Computed values

ZnO:In (P63mc, [In] = 1.2×10²¹ cm⁻³, 2.78% of Zn sites) (periodic dopants in the neutral charge state, lattice vectors of the r2SCAN-relaxed undoped host, spin-orbit effects omitted) was studied in TASK on r²SCAN geometries (remark: not checked against measurements), where its band velocity relative to the undoped band's (corrected for the array's band folding, at the Fermi surface) equals 0.98, its spectral weight kept by the unfolded band (at the Fermi surface) equals 90 %, its share of the band on In (at the Fermi surface) equals 9.2 % and its share of the band on the replaced atom before doping (at the Fermi surface) equals 1.2 %.
ZnO:La (P63mc, [La] = 1.2×10²¹ cm⁻³, 2.78% of Zn sites) (periodic dopants in the neutral charge state, lattice vectors of the r2SCAN-relaxed undoped host, spin-orbit effects omitted) was studied in LAK on r²SCAN geometries (remark: not checked against measurements), where its band velocity relative to the undoped band's (corrected for the array's band folding, at the Fermi surface) equals 0.99, its spectral weight kept by the unfolded band (at the Fermi surface) equals 94 %, its share of the band on La (at the Fermi surface) equals 1.4 % and its share of the band on the replaced atom before doping (at the Fermi surface) equals 1.2 %.
Within HSE06 on r²SCAN geometries, P-doped Si3Ge (P-4m2, 2.08% of Si sites substituted, 7.5×10²⁰ cm⁻³) (ordered alloy, periodic array of neutral dopants, site beside 4 Si, at the undoped r2SCAN lattice, site symmetry -42m, no spin-orbit coupling) (remark: not checked against measurements; another form is close in energy, and other methods may prefer it) is found to have a band velocity relative to the undoped band's (corrected for the array's band folding, at the Fermi surface) of 0.99, a spectral weight kept by the unfolded band (at the Fermi surface) of 96 %, a share of the band on P (at the Fermi surface) of 4.3 % and a share of the band on the replaced atom before doping (at the Fermi surface) of 1.5 %.
Within TASK on r²SCAN geometries, diamond-structure Ge (Fd-3m) in which Al replaces 0.463% of the atoms (N_Al = 2.0×10²⁰ cm⁻³) (periodic dopants in the neutral charge state, undoped r2SCAN lattice vectors, spin-orbit effects omitted, bottom of the conduction band taken at L) (remark: not checked against measurements) is found to have a band velocity relative to the undoped band's (corrected for the array's band folding, at the Fermi surface) of 0.99, a spectral weight kept by the unfolded band (at the Fermi surface) of 98 %, a share of the band on Al (at the Fermi surface) of 0.5 % and a share of the band on the replaced atom before doping (at the Fermi surface) of 0.5 %.
Within DFT-r2SCAN, heavily doped SiGe (F-43m) with 3.7% substitution of Si by Sn ([Sn] = 8.7×10²⁰ cm⁻³) (chemically ordered alloy, periodic neutral impurities, r2SCAN lattice of the undoped host, spin-orbit coupling neglected) (remark: not checked against measurements) is found to have a band velocity relative to the undoped band's (corrected for the array's band folding, conduction band, at the level that one electron per dopant would reach) of 1, a spectral weight kept by the unfolded band (conduction band, at the level that one electron per dopant would reach) of 99 %, a share of the band on Sn (conduction band, at the level that one electron per dopant would reach) of 1.7 % and a share of the band on the replaced atom before doping (conduction band, at the level that one electron per dopant would reach) of 1.7 %.
InP (F-43m) with S on 3.7% of the P sites (7.3×10²⁰ cm⁻³) (periodic array of neutral dopants, at the undoped r2SCAN+rVV10 lattice, no spin-orbit coupling) was studied in TASK on r²SCAN geometries (remark: not checked against measurements; the band is ill-defined at some k-points), where its band velocity relative to the undoped band's (corrected for the array's band folding, at the Fermi surface) equals 0.98, its spectral weight kept by the unfolded band (at the Fermi surface) equals 84 %, its share of the band on S (at the Fermi surface) equals 6.2 % and its share of the band on the replaced atom before doping (at the Fermi surface) equals 1.6 %.
β-Ga2O3 (C2/m) with Hf on 4.17% of the Ga sites (1.6×10²¹ cm⁻³) (periodic array of neutral dopants, site beside 6 O, at the undoped r2SCAN lattice, site symmetry m, no spin-orbit coupling) was studied in HSE06 on r²SCAN geometries (remark: not checked against measurements), where its band velocity relative to the undoped band's (corrected for the array's band folding, at the Fermi surface) equals 1.02, its spectral weight kept by the unfolded band (at the Fermi surface) equals 97 %, its share of the band on Hf (at the Fermi surface) equals 0.8 % and its share of the band on the replaced atom before doping (at the Fermi surface) equals 2.1 %.
diamond (Fd-3m) with N_C defects at a concentration of 1.4×10²¹ cm⁻³ (site fraction 0.781%) (periodic doping, neutral charge state, lattice vectors held at pristine r2SCAN values, 3m symmetry at the dopant, SOC off) was studied in HSE06 on r²SCAN geometries (remark: not checked against measurements), where its band velocity relative to the undoped band's (corrected for the array's band folding, conduction band, at the level that one electron per dopant would reach) equals 0.97, its spectral weight kept by the unfolded band (conduction band, at the level that one electron per dopant would reach) equals 72 %, its share of the band on N (conduction band, at the level that one electron per dopant would reach) equals 2.8 % and its share of the band on the replaced atom before doping (conduction band, at the level that one electron per dopant would reach) equals 0.8 %.